Calculated properties

La₃SbBiAs (C2/c), external pressure of 0.5 GPa / DFT-PBEsol (remark: without LO-TO splitting) / top zone-centre optical mode 150 cm^-1
K₂RuO₂F (P3̄m1) / DFT-HSE06 (remark: without LO-TO splitting) / top zone-centre optical mode 495 cm^-1
TiRhCu₂ (I4/mmm) / DFT-r2SCAN (remark: doubtful: differences from other cells or methods may come from unequal k-meshes, smearings or other settings; without LO-TO splitting) / top zone-centre optical mode 259 cm^-1
Sc₃NbN₄ (Cmmm) / DFT-PBEsol (remark: without LO-TO splitting) / top zone-centre optical mode 613 cm^-1
In₂Al₂PSb₃ (Pmm2) / DFT-r2SCAN (remark: without LO-TO splitting) / top zone-centre optical mode 350 cm^-1
Ba₂Ta₂O₇ (Imma), lattice fixed to that of Ba₂Bi₂O₇ / DFT-HSE06 (remark: without LO-TO splitting) / top zone-centre optical mode 773 cm^-1
Ga₃AlPAs₃ (P3m1), under biaxial strain of +2% in the (0001) plane / GFN1-xTB (tight binding) (remark: without LO-TO splitting) / top zone-centre optical mode 332 cm^-1
AgInGeSe₄ (I4̄), uniaxial strain ∥ [001]: +1.5% / DFT (LDA) (remark: without LO-TO splitting) / top zone-centre optical mode 272 cm^-1
RuRh₄Ti₅ (P4/mmm) / DFT-r2SCAN (remark: without LO-TO splitting) / top zone-centre optical mode 299 cm^-1
Ti₄NiAg (P4/mmm), lattice fixed to that of Ti₄NiCu / DFT-HSE06 (remark: without LO-TO splitting) / top zone-centre optical mode 354 cm^-1
AgAuAl₂O₄ (P6̄m2) / DFT-PBEsol (remark: without LO-TO splitting) / top zone-centre optical mode 776 cm^-1
NbMoGe₂Si₂ (Amm2) / DFT-PBEsol (remark: without LO-TO splitting) / top zone-centre optical mode 343 cm^-1
Pd₈Te (I4/mmm) / DFT-PBEsol (remark: without LO-TO splitting) / top zone-centre optical mode 193 cm^-1
MnIr₂Al₃ (P4/mmm) / DFT-PBEsol (remark: without LO-TO splitting) / top zone-centre optical mode 425 cm^-1
LaInSe₃ (Pnma) / DFT-r2SCAN (remark: without LO-TO splitting) / top zone-centre optical mode 194 cm^-1
CaHfIrAl (F4̄3m) / vdW-DF3-opt1 (remark: without LO-TO splitting) / top zone-centre optical mode 307 cm^-1